DFT results

Within r2SCAN, Cu2MgSiSe4 (space group I-42m) is found to have a refractive index for light polarized perpendicular to the c axis of 2.636 and a refractive index n$_{c}$ (E ∥ c) of 2.771.
Within r2SCAN, monoclinic Al$_{6}$NaRb$_{2}$F$_{21}$ (space group C2) is found to have a refractive index for light polarized at θ = 4° from z and φ = 0° from x of 1.364, a refractive index for light polarized at θ = 86° from z and φ = 180° from x of 1.369 and an index of refraction for b-polarized light of 1.370.
tetragonal ordered Ba$_{0.5}$Ca$_{0.5}$TiN$_{2}$ (space group P4mm) was studied in r2SCAN, where its refractive index for light polarized perpendicular to the c axis equals 2.828 and its refractive index n$_{c}$ (E ∥ c) equals 2.633.
Within r²SCAN and r²SCAN+rVV10, Zn2SnSe4 (space group I-42m) is found to have a refractive index for light polarized perpendicular to the c axis of 2.657 and a refractive index n$_{c}$ (E ∥ c) of 2.697.
Within r²SCAN and r²SCAN+rVV10, monoclinic B$_{2}$S$_{2}$O$_{9}$ (space group C2) is found to have a refractive index for light polarized at θ = 9° from z and φ = 0° from x of 1.587, an index of refraction for b-polarized light of 1.617 and a refractive index for light polarized at θ = 81° from z and φ = 180° from x of 1.624.
Within r2SCAN, CaSb2F12 (space group C2) is found to have a refractive index for light polarized at θ = 64° from z and φ = 0° from x of 1.440, an index of refraction for b-polarized light of 1.440 and a refractive index for light polarized at θ = 26° from z and φ = 180° from x of 1.444.
Within r2SCAN, CaYGa3O7 (space group Cmm2) is found to have a refractive index n$_{a}$ (E ∥ a) of 1.857, an index of refraction for b-polarized light of 1.824 and a refractive index n$_{c}$ (E ∥ c) of 1.853.
tetragonal MoGaScO$_{6}$ (space group P4$_{2}$nm) was studied in r2SCAN, where its refractive index for light polarized perpendicular to the c axis equals 2.357 and its refractive index n$_{c}$ (E ∥ c) equals 2.435.
Within r2SCAN, orthorhombic AlLaBa$_{2}$S$_{5}$ (space group Cmc2$_{1}$) is found to have a refractive index n$_{a}$ (E ∥ a) of 2.256, an index of refraction for b-polarized light of 2.201 and a refractive index n$_{c}$ (E ∥ c) of 2.168.
Within r2SCAN, ZnInGaSe4 (space group I-4) is found to have a refractive index for light polarized perpendicular to the c axis of 2.637 and a refractive index n$_{c}$ (E ∥ c) of 2.621.
Within r2SCAN, monoclinic SnBa$_{2}$OF$_{6}$ (space group Cc) is found to have a refractive index for light polarized at θ = 56° from z and φ = 0° from x of 1.568, an index of refraction for b-polarized light of 1.579 and a refractive index for light polarized at θ = 34° from z and φ = 180° from x of 1.613.
Within r2SCAN, monoclinic In$_{2}$S$_{5}$ (space group Cc) is found to have a refractive index for light polarized at θ = 88° from z and φ = 180° from x of 2.462, an index of refraction for b-polarized light of 2.553 and a refractive index for light polarized at θ = 2° from z and φ = 0° from x of 2.664.
Within r²SCAN and r²SCAN+rVV10, trigonal MoW$_{2}$Se$_{4}$S$_{2}$ (space group P3m1) is found to have a refractive index for light polarized perpendicular to the c axis of 3.767 and a refractive index n$_{c}$ (E ∥ c) of 2.317.
Within r2SCAN, rhombohedral ordered Hf$_{0.5}$Zr$_{0.5}$RhSb (space group R3m) is found to have a refractive index for light polarized perpendicular to the c axis of 3.854 and a refractive index n$_{c}$ (E ∥ c) of 3.851.
Within r²SCAN and r²SCAN+rVV10, orthorhombic SiTe (space group Cmc2$_{1}$) is found to have a refractive index n$_{a}$ (E ∥ a) of 3.457, an index of refraction for b-polarized light of 2.993 and a refractive index n$_{c}$ (E ∥ c) of 3.332.
tetragonal GaAgGeSe$_{4}$ (space group I$\bar{4}$) was studied in r²SCAN and r²SCAN+rVV10, where its refractive index for light polarized perpendicular to the c axis equals 2.684 and its refractive index n$_{c}$ (E ∥ c) equals 2.707.
trigonal ordered MgTe$_{0.5}$Se$_{0.5}$ (space group P3m1) was studied in r2SCAN, where its refractive index for light polarized perpendicular to the c axis equals 2.152 and its refractive index n$_{c}$ (E ∥ c) equals 2.176.
Within r2SCAN, orthorhombic Bi$_{2}$MgBa$_{2}$ (space group Cmc2$_{1}$) is found to have a refractive index n$_{a}$ (E ∥ a) of 3.223, an index of refraction for b-polarized light of 3.126 and a refractive index n$_{c}$ (E ∥ c) of 3.175.
Within r2SCAN, CuMg2GaS4 (space group I-42m) is found to have a refractive index for light polarized perpendicular to the c axis of 2.317 and a refractive index n$_{c}$ (E ∥ c) of 2.214.
tetragonal ordered Hf$_{0.5}$Zr$_{0.5}$O$_{2}$ (space group I4$_{1}$md) was studied in r2SCAN, where its refractive index for light polarized perpendicular to the c axis equals 2.253 and its refractive index n$_{c}$ (E ∥ c) equals 2.133.
Within r²SCAN and r²SCAN+rVV10, monoclinic SrAs$_{2}$O$_{4}$ (space group C2) is found to have a refractive index for light polarized at θ = 23° from z and φ = 180° from x of 1.721, a refractive index for light polarized at θ = 67° from z and φ = 0° from x of 1.756 and an index of refraction for b-polarized light of 1.860.
Within r2SCAN, YAB (YAl$_{3}$B$_{4}$O$_{12}$) (space group R32) is found to have a refractive index for light polarized perpendicular to the c axis of 1.780 and a refractive index n$_{c}$ (E ∥ c) of 1.706. Experimentally, it has a refractive index of 1.7553 (at 1064 nm, in the basal plane) and a refractive index of 1.6869 (at 1064 nm, along c).
Within r2SCAN, MgGa2TeSe3 (space group P1) is found to have a refractive index for light polarized at θ = 80° from z and φ = −47° from x of 2.496, a refractive index for light polarized at θ = 79° from z and φ = 46° from x of 2.511 and a refractive index for light polarized at θ = 15° from z and φ = −179° from x of 2.577.
tetragonal AgErTe$_{2}$ (space group P$\bar{4}$2$_{1}$m) was studied in r²SCAN and r²SCAN+rVV10, where its refractive index for light polarized perpendicular to the c axis equals 3.189 and its refractive index n$_{c}$ (E ∥ c) equals 3.055.